We ran r²SCAN on an O atom (neighbours Zn at 1.98 Å (which has 4 O), Zn at 2.11 Å (3 O), In at 2.13 Å (6 O), In at 2.16 Å (5 O); 2.82 Å from the defect) at an O vacancy (charge 0; the missing O was bonded to 2 In and 1 Zn; nearest metals Zn at 1.7 Å, In at 1.8 Å, In at 2.3 Å, Ga at 3.2 Å and Ga at 3.2 Å) in a-InGaZnO<sub>4</sub> (cooling rate 270 K/ps) (remark: such values missed their lab check; a learned potential made the glass) and found that its ¹⁷O quadrupolar coupling constant C_Q is 3.11 MHz and its EFG asymmetry parameter η is 0.71.

When an O atom (bonded to 2 In and 2 Zn; 3.46 Å from the defect) at an O vacancy (charge 0; the missing O was bonded to 3 In; nearest metals In at 1.8 Å, In at 1.9 Å, In at 2.3 Å, Zn at 3.1 Å and Zn at 3.2 Å) in amorphous indium-zinc oxide (1:5 In:Zn) is calculated with HSE06 on r2SCAN geometries (remark: such values missed their lab check; a learned potential made the glass), the ¹⁷O quadrupolar coupling constant C_Q is -2.84 MHz.

We ran r²SCAN on an O atom (bonded to 3 In and 1 Zn; 2.56 Å from the defect) at interstitial H (charge -1; as H on metal; nearest metals Zn at 1.6 Å, In at 2.3 Å, In at 2.5 Å, Zn at 2.8 Å and In at 3.1 Å) in amorphous indium-zinc oxide (1:2 In:Zn) (remark: such values missed their lab check; a learned potential made the glass; the structure isn't a minimum in HSE06; usually not the lowest form at this charge; includes a lasting rearrangement of the glass) and found that its ¹⁷O quadrupolar coupling constant C_Q is 3.53 MHz and its EFG asymmetry parameter η is 0.15.

We ran LAK on r2SCAN geometries on an O atom (bonded to 3 Ga at 1.83 to 1.91 Å) in amorphous gallium-zinc oxide (2:1 Ga:Zn) (defect-free quenched configuration #1) (remark: such values missed their lab check; a learned potential made the glass) and found that its ¹⁷O quadrupolar coupling constant C_Q is 4.72 MHz.